Computed values

- amorphous WO₃ with 4.1 × 10¹⁴ OH/cm² (model of W native oxide), reaction O-H* + Ru(PhEt)(Et-chd) → O-Ru(PhEt)(Et-chd·H)* (Ru(PhEt)(Et-chd) = (1-ethyl-1,4-cyclohexadiene)(ethylbenzene)ruthenium), lateral cell area 1.46 nm², under 10 Pa of gas: transition-state theory on r2SCAN+rVV10 (remark: this method missed its lab check on sticking probabilities; a higher saddle may lie on the way; a lower path may exist; an electron probably moves on adsorption; an upper limit; crowded by its periodic images; one patch of a glass that a learned potential made; the adsorbed molecule is an ion; the product can fall back, so it assumes a further step that takes 1 s; with estimated vibrations) log10 of the net rate per site in s⁻¹, ignoring competing reactions (150 °C) -2.9, log10 of the net rate per site in s⁻¹, ignoring competing reactions (250 °C) -2.7, log10 of the net rate per site in s⁻¹, ignoring competing reactions (350 °C) -2.7, log10 of the net rate per site in s⁻¹, ignoring competing reactions (450 °C) -4.0
- pristine TiN(100), reaction Mo(CO)6 → Mo(CO)5* + CO* at a full inhibitor layer of methanethiol (bound by MeSH → CH3S* + ½ H2; 6.2 per nm²), less one molecule per cell,, surface cell area 1.78 nm²: rev-vdW-DF2//r2SCAN+rVV10 (remark: not checked against measurements) transition-state energy (relative to the separated reactants) 1.35 eV, activation barrier (from the adsorbed state) 1.66 eV, shift of the transition-state energy by the inhibitor (inhibited less uninhibited surface, each at its best site) 1.92 eV, reaction energy (from the separated reactants to the adsorbed products) 0.51 eV
- bare Ru(0001), reaction HfCl4 → HfCl3* + Cl* at a full inhibitor layer of (dimethylamino)dimethyl(octyl)silane (bound by SiMe2(nOct)(NMe2) → SiC12H28N* + ½ H2; 1.9 per nm²), less one molecule per cell,, 1.57 nm² cell, gas at 10 Pa: transition-state theory on r2SCAN+rVV10 (remark: not checked against measurements; from a constrained structure, not a true saddle; the inhibitors move aside, over an unknown barrier; the rate leaves out the wait in a deeper state, so may be far too fast; the reference layer relaxed to a lower form; the top may be a constrained point on the way into the layer; with estimated vibrations) log10 of the reverse rate constant in s⁻¹ (250 °C) -7.2, log10 of the reaction probability per collision (250 °C) 0.0
- clean Cu(111), reaction Ru(EtCp)2 → Ru(EtCp)* + EtCp* (Ru(EtCp)2 = bis(ethylcyclopentadienyl)ruthenium) at a full inhibitor layer of 1,3-diisopropylimidazol-2-ylidene (bound by IiPr → IiPr*; 1.3 per nm²), surface cell area 1.48 nm²: r2SCAN+rVV10 reacting Ru-C distance at the transition state (shortest of 5) 3.34 Å, reacting Ru-C distance at the transition state (longest of 5) 4.72 Å, reacting Ru-Cu distance at the transition state 3.38 Å, reacting C-Cu distance at the transition state 2.63 Å
- clean Mo(110), H2 adsorbed on a full inhibitor layer of trimethylamine (bound by NMe3 → C3H8N* + ½ H2; 3.3 per nm²), surface cell area 1.54 nm²: optB88-vdW//r2SCAN+rVV10 (remark: r2SCAN+rVV10 missed its lab check on layers' densities and losses) molecular adsorption energy (negative if bound) -0.13 eV
- amorphous HfO₂ surface bearing 6.7 OH groups per nm², reaction CHO2* + H2O → HCOOH + OH* at a full inhibitor layer of HCOOH (bound by HCOOH + OH* → CHO2* + H2O; 6.7 per nm²), surface cell area 1.19 nm²: optB88-vdW//r2SCAN+rVV10 (remark: r2SCAN+rVV10 missed its lab check on layers' densities and losses; a higher saddle may lie on the way; an unconfirmed saddle; one patch of a glass that a learned potential made) activation barrier (from the adsorbed state) 1.24 eV, transition-state energy (relative to the separated reactants) 0.55 eV
- clean W(110), reaction MoOF4 → MoOF3* + F* at a full inhibitor layer of butanethiol (bound by BuSH → C4H9S* + ½ H2; 6.1 per nm²), surface cell area 1.48 nm²: r2SCAN+rVV10 (remark: not checked against measurements; the top may be a constrained point on the way into the layer) transition-state energy (relative to the separated reactants) 0.23 eV, shift of the transition-state energy by the inhibitor (inhibited less uninhibited surface, each at its best site) 4.30 eV
- a-Si₃N₄ with 4.3 NH₂/nm² and 4.3 NH/nm², reaction [C9H21NO3Si]H* + HfCl4 → [C9H21NO3Si]HfCl3* + HCl at a full inhibitor layer of (3-aminopropyl)triethoxysilane (bound by APTES → SiC9H22NO3* + H*; 1.7 per nm²), less one molecule per cell,, lateral cell area 1.16 nm², under 10 Pa of gas: transition-state theory on rev-vdW-DF2//r2SCAN+rVV10 (remark: not checked against measurements; its edge-sharing tetrahedra may be unusually reactive; no saddle was found; one patch of a glass that a learned potential made; the products lie above the transition state; the slab has a lower form; with estimated vibrations) log10 of the net rate per site in s⁻¹, ignoring competing reactions (150 °C) -7.1, log10 of the net rate per site in s⁻¹, ignoring competing reactions (250 °C) -2.5, log10 of the net rate per site in s⁻¹, ignoring competing reactions (350 °C) 0.5